DFT results

Within r2SCAN, tetragonal Hf2ZrTa4Nb8 (I4/m) is found to have a ΔH_f of 0.04 eV/atom.
Within r2SCAN, orthorhombic ordered W0.5Mo0.5I2 (Cmc21) is found to have a shear modulus of 7 GPa and an elastic modulus (E) of 16 GPa.
A (2-10)-oriented surface of triclinic NaPb2LaSnSe5 (P1) was studied in r2SCAN, where its γ_surf equals 0.29 J m-2.
trigonal Ni3Hf7S14 (P-3) was studied in PBEsol, where its volume per atom equals 18.2 A^3/atom.
trigonal CrVN2 (P-3m1) was studied in revTPSS, where its ρ equals 6.52 g cm⁻³ and its electronic density of states at the Fermi level N(E_F) equals 0.48 per eV per atom.
A (001)-oriented surface of orthorhombic GaGe2Si2As (P212121) was studied in r2SCAN, where its γ_surf equals 0.98 J m-2.
rhombohedral BaSr3Zn4Sn19 (R3c) was studied in r2SCAN+rVV10, where its bulk modulus B equals 38 GPa.
Within r2SCAN with the gap of HSE06, with independent particles, BeSbAs (P41212) is found to have a largest principal refractive index at 1550 nm of 3.30.
A (0001)-oriented surface of rhombohedral K3C4S (R-3m) was studied in r2SCAN+rVV10, where its γ_surf equals 0.08 J m-2.
Within r2SCAN, a (11-26)-oriented surface of rhombohedral Sc3ON (R-3) is found to have a work function Φ of 2.72 eV.
Within linear response in r2SCAN, SrCa3Al2Si6 (P-3m1) is found to have a λ of 0.63.
Within phonons alone in r2SCAN, at 300 K, cubic Rh4Be3Al (Im-3m) (spin-orbit: if heavy) is found to have a phonon contribution to the electrical resistivity at 300 K of 4.14 μΩ-cm and an electron λ_mfp (300 K, r2SCAN, any SOC correction applied) of 20.2 nm.